Formula, System, Method, Remark, Result
bare Ru(0001), "reaction RuO4 → RuO3* + O* at a full inhibitor layer of trichloro(propyl)silane (bound by Si(nPr)Cl3 → SiC3H7Cl* + 2 Cl*; 1.3 per nm²), less one molecule per cell,, 1.57 nm² cell", r²SCAN+rVV10, not checked against measurements, "reaction energy to the adsorbed products, relative to the separated reactants -5.53 eV"
*CH3OH + *Br → *CH3O + *HBr on Mo(111), -, RPBE//rev-vdW-DF2, not checked against measurements, ΔrE for separately adsorbed species 1.43 eV
Ni(CO)2* → Ni(CO)* + CO* on Ni-terminated δ-Ni2Si(100) (lattice parameters b < a < c), -, r²SCAN+rVV10//rev-vdW-DF2, this method puts whole depositions too far uphill, ΔrE for separately adsorbed species -0.34 eV
the reaction CH3C(CH3)NC(CH3)NC(CH2)CH2* + O* → CH3C(CH2)NC(CH3)NC(CH2)CH2* + OH* on Cu(111), -, RPBE//rev-vdW-DF2, not checked against measurements, ΔrE for separately adsorbed species -0.02 eV
non-crystalline SiO2 with 4.1 surface OH groups per square nanometer, "reaction [C2H3O2]* + Hf(NO3)4 → NO3* + [C2H3O2]Hf(NO3)3 at a full inhibitor layer of acetic acid (bound by AcOH + OH* → C2H3O2* + H2O; 3.4 per nm²), cell footprint 1.45 nm²", r²SCAN+rVV10, not checked against measurements; one patch of a glass that a learned potential made; the slab has a lower form, "reaction energy to the adsorbed products, relative to the separated reactants -0.93 eV; reaction energy from the separated reactants to the separated products 0.27 eV"
clean TiN(100), "reaction [C4H9O3P]H* + MoO2Cl2 → [C4H9O3P]MoOCl2(OH)* at a full inhibitor layer of butylphosphonic acid (bound by BuPO3H2 → PC4H10O3* + ½ H2; 5.6 per nm²), cell footprint 1.78 nm²", rev-vdW-DF2//r²SCAN+rVV10, not checked against measurements, "reaction energy to the adsorbed products, relative to the separated reactants 2.45 eV"
dissociation of adsorbed C2H4 into adsorbed CH2CH and H on CH-precovered Rh(111) (4.0 CH per nm²), 1.01 nm² of surface per periodic cell, r²SCAN+rVV10//rev-vdW-DF2, not checked against measurements; the slab's lower magnetic state isn't used, ΔrE for separately adsorbed species -0.14 eV
otherwise H-covered Si(001)-2×1, "reaction SiH3* + H* → SiH2* + H2(g) (elimination from an adsorbed fragment; the group's H leaves with the other site's H) at the two atoms of one dimer (Ge-SiH3 and Ge-H), 2.36 nm² cell", rev-vdW-DF2//r²SCAN+rVV10, not checked against measurements; the path's product lies well above the lowest, "net reaction energy to the desorbed, separated products 2.26 eV"
bond scission of adsorbed HCN that gives CN* and H* on iridium (211), -, optB88-vdW//rev-vdW-DF2, not checked against measurements, ΔrE for separately adsorbed species -0.24 eV